DFT-PBEsol run on orthorhombic RuMn in Amm2, on the lattice of MnNi finished: density of states N(E) averaged over approximately E_F ± 0.4 eV = 0.933 states/eV per atom
PET-MAD-S 1.6 (machine-learned potential) run on Ta5NbV2C8 in P2/m finished: Voigt–Reuss–Hill shear modulus = 160.4 GPa, Young's modulus E in the Hill approximation = 395.9 GPa, Hill-averaged Poisson ratio = 0.234, longitudinal sound velocity v_l (polycrystalline) = 6.293 km s⁻¹, transverse sound velocity v_t of the polycrystalline aggregate = 3.708 km s⁻¹, Debye temperature (elastic) = 556.3 K
PET-OMAD-S (machine-learned potential) run on zinc-blende AlP in F-43m, +2.25% biaxial strain in the (001) plane finished: strain energy = 7.239 meV atom⁻¹, half-trace of the in-plane stress tensor (compression negative) = 2.491 GPa
PW91 run on monoclinic NiFeRu2 in C2/m, +2.4% biaxial strain in the (001) plane, other dimensions held finished: net spin moment = 0.62 μB/atom
CHGNet 0.3.0+D3(BJ) (machine-learned potential) run on Se in P3121 finished: lowest Γ-point phonon frequency excluding acoustic modes (imaginary reported as negative) = 32.89 cm⁻¹
PW91 run on Sb2SeTe2, 2D sheet (remark: without LO-TO splitting) finished: highest phonon wavenumber at q = 0 (without LO–TO splitting) = 180 cm⁻¹
DFT-PBE run on TiVO4 in Cm, +2.4% biaxial strain in the (010) plane finished: maximum local spin moment = 0.736 μ_B, strain energy = 11.84 meV atom⁻¹, half-trace of the in-plane stress tensor (compression negative) = 6.341 GPa
MACE-MPA-0+D3(BJ) (machine-learned potential) run on YAlS3 in R32 finished: c44 = 37.66 GPa, Hill-averaged Poisson ratio = 0.332, longitudinal sound velocity v_l (polycrystalline) = 6.268 km s⁻¹, transverse sound velocity v_t of the polycrystalline aggregate = 3.141 km s⁻¹, Debye temperature (elastic) = 382.8 K